Relaxed structures from a DFT study of B on Ga's site next to interstitial N in GaN (P63mc)

They can include metastable forms, forms that only their symmetry keeps from distorting, and reference structures, such as a clean host or a free molecule. Many lattices were held, and may come from another functional. Learned potentials proposed many of the starting structures, and made any amorphous part.

A supercell with the defect (1 B, 35 Ga and 37 N atoms, charge +3), relaxed in r2SCAN:
73
Lattice="-7.9599 2.7574 5.1846 7.9599 -2.7574 5.1846 4.7759 8.2721 5.1846" pbc="T T T"
N -0.005 1.845 1.909
Ga -1.598 0.932 2.541
Ga 1.596 0.921 2.556
N 6.178 -1.722 4.432
N -1.603 0.922 4.508
N 1.616 0.901 4.516
N 3.177 3.698 4.539
N 4.751 0.969 4.585
N -3.195 3.649 4.596
N -0.001 3.659 4.557
Ga 0.019 1.798 4.998
Ga 3.164 7.375 5.137
Ga 3.165 1.876 5.19
Ga 6.348 1.863 5.211
Ga -1.603 4.589 5.185
Ga 1.593 4.593 5.177
Ga 4.768 4.6 5.183
Ga 4.646 -0.836 5.262
Ga -3.153 1.825 5.257
N -0.08 1.429 7.04
N 3.18 1.839 7.144
N 1.569 4.546 7.131
N -4.786 4.608 7.132
N -1.612 4.569 7.14
N 4.771 4.593 7.127
N 7.97 4.621 7.139
N 3.183 7.362 7.09
N 6.377 7.36 7.123
N 4.775 -0.9 7.167
N 6.369 1.847 7.158
N 0.015 7.326 7.155
N -1.055 0.603 7.37
N -3.123 1.815 7.364
Ga 4.784 6.43 7.728
Ga 1.736 0.8 7.803
Ga 4.792 0.926 7.819
Ga 7.962 0.932 7.759
Ga -3.218 3.745 7.841
Ga -0.036 3.743 7.812
Ga 3.187 3.673 7.784
Ga 6.36 3.683 7.786
Ga 9.477 3.676 7.81
Ga -4.776 6.447 7.78
Ga -1.582 6.423 7.786
Ga 1.602 6.413 7.758
Ga 7.903 6.426 7.835
Ga 0.074 9.144 7.826
B -2.099 1.218 8.21
N 1.556 0.922 9.711
N -0.016 3.683 9.725
N 3.182 3.671 9.728
N 6.375 3.664 9.735
N 9.549 3.692 9.721
N -1.59 6.45 9.733
N 1.609 6.438 9.739
N 4.798 6.415 9.687
N -3.193 9.223 9.708
N 7.93 6.426 9.76
N 0.032 9.203 9.783
Ga 3.229 7.348 10.183
Ga -0.03 1.854 10.327
Ga 4.779 4.579 10.348
Ga 3.174 1.844 10.372
Ga 1.605 4.593 10.361
Ga 7.942 4.597 10.392
Ga 6.358 7.341 10.364
Ga 0.002 7.355 10.374
Ga -1.582 10.112 10.371
N 3.498 7.612 12.235
N 1.611 4.641 12.315
N 4.778 4.59 12.306
N 6.463 7.294 12.32
Ga 4.951 6.358 12.983

A supercell with the defect (1 B, 35 Ga and 37 N atoms, charge +3), relaxed in HSE06:
73
Lattice="-7.9599 2.7574 5.1846 7.9599 -2.7574 5.1846 4.7759 8.2721 5.1846" pbc="T T T"
N -0.004 1.843 1.907
Ga -1.598 0.933 2.534
Ga 1.599 0.919 2.554
N 6.179 -1.722 4.431
N -1.602 0.922 4.504
N 1.615 0.902 4.515
N 3.177 3.697 4.541
N 4.751 0.969 4.587
N -3.193 3.649 4.596
N -0.001 3.657 4.557
Ga 0.019 1.796 4.987
Ga 3.165 7.369 5.136
Ga -3.153 1.825 5.248
Ga 3.165 1.875 5.19
Ga 6.346 1.864 5.213
Ga -1.602 4.588 5.185
Ga 1.592 4.589 5.178
Ga 4.768 4.598 5.183
Ga 4.648 -0.837 5.259
N -0.093 1.42 7.043
N 3.178 1.838 7.145
N 1.569 4.549 7.133
N -4.783 4.608 7.134
N -1.613 4.572 7.142
N 4.769 4.592 7.128
N 7.968 4.62 7.142
N 3.184 7.362 7.089
N 6.38 7.358 7.124
N 4.775 -0.9 7.165
N 6.37 1.846 7.159
N 0.015 7.326 7.157
N -1.054 0.6 7.366
N -3.121 1.813 7.364
Ga 4.786 6.429 7.726
Ga 1.742 0.795 7.805
Ga 4.792 0.925 7.816
Ga 7.96 0.929 7.757
Ga -3.217 3.743 7.843
Ga 3.186 3.671 7.786
Ga 6.355 3.682 7.787
Ga 9.455 3.663 7.819
Ga -0.035 3.77 7.822
Ga -4.776 6.447 7.781
Ga -1.584 6.427 7.786
Ga 1.602 6.417 7.756
Ga 7.904 6.425 7.837
Ga 0.074 9.145 7.823
B -2.098 1.217 8.211
N 1.559 0.92 9.711
N -0.014 3.686 9.727
N 3.182 3.671 9.73
N 6.374 3.664 9.737
N 9.548 3.69 9.723
N -1.589 6.45 9.734
N 1.611 6.439 9.739
N 4.798 6.416 9.687
N -3.191 9.222 9.708
N 7.929 6.427 9.762
N 0.032 9.201 9.782
Ga 3.23 7.35 10.171
Ga -0.024 1.856 10.324
Ga 4.779 4.58 10.348
Ga 3.177 1.844 10.374
Ga 1.608 4.596 10.363
Ga 7.94 4.598 10.394
Ga 6.358 7.342 10.363
Ga 0.003 7.356 10.374
Ga -1.581 10.111 10.374
N 3.496 7.625 12.236
N 1.61 4.639 12.317
N 4.777 4.595 12.308
N 6.463 7.294 12.321
Ga 4.956 6.358 12.985

A supercell with the defect (1 B, 35 Ga and 37 N atoms, charge +3), relaxed in PBEsol:
73
Lattice="-7.9599 2.7574 5.1846 7.9599 -2.7574 5.1846 4.7759 8.2721 5.1846" pbc="T T T"
N -0.005 1.846 1.91
Ga -1.597 0.933 2.541
Ga 1.596 0.922 2.556
N 6.176 -1.721 4.435
N -1.603 0.922 4.511
N 1.616 0.902 4.516
N 3.177 3.698 4.539
N 4.751 0.969 4.585
N -3.196 3.65 4.596
N -0.002 3.661 4.557
Ga 0.019 1.798 4.997
Ga 3.165 7.373 5.138
Ga 3.166 1.877 5.191
Ga 6.347 1.862 5.211
Ga -1.603 4.589 5.185
Ga 1.593 4.593 5.176
Ga 4.768 4.599 5.183
Ga 4.646 -0.835 5.263
Ga -3.154 1.825 5.257
N -0.078 1.422 7.039
N 3.181 1.839 7.144
N 1.568 4.546 7.131
N -4.788 4.61 7.132
N -1.613 4.569 7.139
N 4.772 4.592 7.128
N 7.971 4.623 7.139
N 3.184 7.362 7.091
N 6.376 7.361 7.123
N 4.774 -0.899 7.168
N 6.369 1.847 7.158
N 0.016 7.326 7.154
N -1.057 0.598 7.369
N -3.128 1.82 7.358
Ga 4.785 6.429 7.728
Ga 1.738 0.8 7.802
Ga 4.792 0.926 7.82
Ga 7.962 0.934 7.759
Ga -3.22 3.748 7.841
Ga -0.037 3.742 7.813
Ga 3.187 3.673 7.785
Ga 6.361 3.683 7.787
Ga 9.483 3.682 7.808
Ga -4.777 6.449 7.78
Ga -1.58 6.423 7.786
Ga 1.601 6.413 7.757
Ga 7.901 6.427 7.834
Ga 0.075 9.143 7.827
B -2.101 1.219 8.208
N 1.556 0.922 9.711
N -0.016 3.683 9.726
N 3.182 3.672 9.728
N 6.375 3.665 9.735
N 9.55 3.693 9.721
N -1.59 6.45 9.733
N 1.608 6.438 9.738
N 4.799 6.414 9.688
N -3.192 9.222 9.708
N 7.93 6.427 9.759
N 0.031 9.203 9.783
Ga 3.228 7.346 10.182
Ga -0.029 1.854 10.327
Ga 4.78 4.578 10.349
Ga 3.174 1.845 10.373
Ga 1.605 4.593 10.362
Ga 7.943 4.598 10.391
Ga 6.358 7.342 10.365
Ga 0.001 7.356 10.375
Ga -1.583 10.112 10.371
N 3.499 7.602 12.237
N 1.611 4.643 12.315
N 4.78 4.588 12.306
N 6.465 7.293 12.32
Ga 4.953 6.355 12.982

A supercell with the defect (1 B, 35 Ga and 37 N atoms, charge +3), relaxed in RPBE:
73
Lattice="-7.9599 2.7574 5.1846 7.9599 -2.7574 5.1846 4.7759 8.2721 5.1846" pbc="T T T"
N -0.006 1.848 1.912
Ga -1.598 0.933 2.543
Ga 1.594 0.923 2.558
N 6.173 -1.719 4.437
N -1.606 0.923 4.514
N 1.616 0.902 4.519
N 3.177 3.701 4.537
N 4.75 0.971 4.585
N -3.198 3.648 4.599
N -0.001 3.664 4.557
Ga 0.019 1.802 4.995
Ga 3.165 7.379 5.14
Ga 3.165 1.88 5.192
Ga 6.35 1.862 5.209
Ga -1.604 4.589 5.184
Ga 1.593 4.598 5.174
Ga 4.768 4.6 5.182
Ga 4.64 -0.831 5.267
Ga -3.154 1.825 5.266
N -0.081 1.436 7.046
N 3.183 1.84 7.144
N 1.564 4.536 7.129
N -4.79 4.61 7.131
N -1.611 4.56 7.137
N 4.775 4.592 7.127
N 7.978 4.625 7.138
N 3.182 7.361 7.093
N 6.375 7.363 7.123
N 4.774 -0.898 7.171
N 6.371 1.847 7.157
N 0.016 7.323 7.153
N -1.061 0.602 7.376
N -3.127 1.818 7.361
Ga 4.784 6.43 7.727
Ga 1.74 0.801 7.804
Ga 4.795 0.928 7.822
Ga 7.968 0.941 7.758
Ga -3.222 3.749 7.841
Ga -0.04 3.705 7.801
Ga 3.188 3.674 7.783
Ga 6.369 3.684 7.785
Ga 9.51 3.7 7.798
Ga -4.777 6.45 7.778
Ga -1.577 6.414 7.784
Ga 1.599 6.404 7.756
Ga 7.899 6.427 7.834
Ga 0.077 9.14 7.83
B -2.105 1.221 8.214
N 1.551 0.923 9.712
N -0.017 3.678 9.722
N 3.183 3.671 9.726
N 6.377 3.664 9.734
N 9.554 3.696 9.717
N -1.59 6.45 9.731
N 1.606 6.436 9.738
N 4.797 6.413 9.689
N -3.195 9.224 9.709
N 7.928 6.427 9.76
N 0.031 9.204 9.785
Ga 3.225 7.344 10.181
Ga -0.035 1.852 10.329
Ga 4.78 4.576 10.347
Ga 3.171 1.845 10.372
Ga 1.603 4.589 10.358
Ga 7.946 4.596 10.389
Ga 6.355 7.342 10.366
Ga 0 7.355 10.373
Ga -1.584 10.112 10.37
N 3.489 7.601 12.243
N 4.781 4.584 12.304
N 1.616 4.652 12.312
N 6.464 7.292 12.32
Ga 4.954 6.35 12.984
